Compound & Space group & Method & Result \\
\hline
pyrochlore Cu$_2$Hg$_2$SF$_6$ & - & r²SCAN & electrons per atom (filled shells, Cu 3d) 9.1; band centre from the Fermi level (filled shells, Cu 3d) -2.43 eV; electrons per atom (filled shells, Hg 5d) 9.9; band centre from the Fermi level (filled shells, Hg 5d) -7.54 eV; electrons per atom (filled shells, S 3p) 4.8; band centre from the Fermi level (filled shells, S 3p) -5.79 eV \\
yttrium plutonium phosphide (YPu$_5$P$_6$) & C2/m, no. 12 & r²SCAN & electrons per atom (filled shells, Y 4d) 1.8; electrons per atom (filled shells, Pu 6d) 2.4; electrons per atom (filled shells, Pu 5f) 5.2; band centre from the Fermi level (filled shells, Pu 5f) -1.21 eV; electrons per atom (filled shells, P 3p) 3.6; band centre from the Fermi level (filled shells, P 3p) -2.41 eV \\
K3Na(SO3)2 & P-3m1 & r²SCAN & electrons per atom (filled shells, K 3p) 6.0; band centre from the valence band top (filled shells, K 3p) -12.24 eV; electrons per atom (filled shells, S 3p) 2.1; band centre from the valence band top (filled shells, S 3p) -5.18 eV; electrons per atom (filled shells, O 2p) 5.0; band centre from the valence band top (filled shells, O 2p) -3.14 eV \\
Cu3TeS & P21/m & r²SCAN+rVV10 & electrons per atom (filled shells, S 3p) 4.9; band centre from the Fermi level (filled shells, S 3p) -4.01 eV \\
C18H8N5S2 & P21/m & r²SCAN+rVV10 & electrons per atom (filled shells, C 2p) 2.6; band centre from the Fermi level (filled shells, C 2p) -5.92 eV; electrons per atom (filled shells, H 1s) 0.7; band centre from the Fermi level (filled shells, H 1s) -6.78 eV; electrons per atom (filled shells, N 2p) 3.5; band centre from the Fermi level (filled shells, N 2p) -4.50 eV \\
Ca-Ir-Au-Ga compound Ca$_2$IrAu$_3$Ga$_4$ & P$\bar{4}$m2, no. 115 & r²SCAN & electrons per atom (filled shells, Ga 4p) 2.5; band centre from the Fermi level (filled shells, Ga 4p) -3.38 eV \\
Sr$_6$Co(CN$_2$)$_2$N$_3$ & P2$_1$2$_1$2, no. 18 & r²SCAN & electrons per atom (filled shells, Co 3d) 7.6; band centre from the valence band top (filled shells, Co 3d) -1.77 eV; electrons per atom (filled shells, C 2p) 2.0; band centre from the valence band top (filled shells, C 2p) -7.40 eV; electrons per atom (filled shells, N 2p) 4.4; band centre from the valence band top (filled shells, N 2p) -3.74 eV \\
Mg-Ag-Zn compound Mg$_8$Ag$_6$Zn & R$\bar{3}$, no. 148 & r²SCAN & electrons per atom (filled shells, Ag 4d) 9.9; band centre from the Fermi level (filled shells, Ag 4d) -5.37 eV; electrons per atom (filled shells, Zn 3d) 10; band centre from the Fermi level (filled shells, Zn 3d) -7.50 eV \\
Sr-Ag-Al compound Sr$_2$Ag$_5$Al$_3$ & Ibam, no. 72 & r²SCAN & electrons per atom (filled shells, Ag 4d) 9.8; band centre from the Fermi level (filled shells, Ag 4d) -5.28 eV; electrons per atom (filled shells, Al 3p) 2.8; band centre from the Fermi level (filled shells, Al 3p) -2.42 eV \\
lanthanum aluminum silicide (La$_2$Al$_3$Si) & Pmm2, no. 25 & r²SCAN & electrons per atom (filled shells, La 5d) 2.2; band centre from the Fermi level (filled shells, La 5d) -1.73 eV; electrons per atom (filled shells, La 4f) 0.1; band centre from the Fermi level (filled shells, La 4f) -1.65 eV; electrons per atom (filled shells, Al 3p) 2.2; band centre from the Fermi level (filled shells, Al 3p) -2.37 eV \\
westerveldite (iron arsenide) & - & r²SCAN & electrons per atom (filled shells, Fe 3d) 6.9; band centre from the Fermi level (filled shells, Fe 3d) -2.35 eV; electrons per atom (filled shells, As 4s) 1.7; band centre from the Fermi level (filled shells, As 4s) -11.89 eV; electrons per atom (filled shells, As 4p) 3.7; band centre from the Fermi level (filled shells, As 4p) -4.35 eV \\
beryllium telluride & R$\bar{3}$m, no. 166 & r²SCAN+rVV10 & electrons per atom (filled shells, Te 5s) 1.5; band centre from the valence band top (filled shells, Te 5s) -11.05 eV; electrons per atom (filled shells, Te 5p) 4.1; band centre from the valence band top (filled shells, Te 5p) -2.86 eV \\